LAK on r2SCAN geometries gives an O atom (neighbours Ga at 1.83 Å (which has 3 O), In at 2.17 Å (6 O), In at 2.21 Å (5 O), In at 2.21 Å (6 O); 2.88 Å from the defect) at an O vacancy (charge +1; the missing O was bonded to 1 In, 1 Ga and 1 Zn; nearest metals Zn at 1.7 Å, Ga at 2.1 Å, In at 2.5 Å, Ga at 3.2 Å and Ga at 3.5 Å) in amorphous InGaZnO4 (cooled at 270 K/ps) (remark: not checked against measurements; a learned potential made the glass; this form is never the stable one in HSE06) a ¹⁷O isotropic hyperfine coupling constant of -51.8 MHz, a ¹⁷O HFC tensor principal value of least magnitude of -39.9 MHz, an intermediate-magnitude principal component of the oxygen-17 hyperfine interaction of -40.0 MHz and a ¹⁷O hyperfine tensor eigenvalue of greatest magnitude of -75.5 MHz.
rev-vdW-DF2 gives an ordered monolayer of the silanetriol C7H10O3Si (O-H* + R-Si(OH)3 → O-Si(OH)2R* + H2O, R = benzyl) on α-cristobalite SiO2(101) (4.9 single silanols/nm²) (molecules packed at 2.45 per nm², 1 to a cell) (remark: not checked against measurements; the silanes aren't cross-linked) a per-molecule reaction energy ΔE_r (from the uncoated surface and gaseous reactant, ΔE_r < 0 favorable) of -1.11 eV and an energy change per unit area on reaction of the gas with the uncoated surface (negative if energy is released) of -2.7 eV/nm².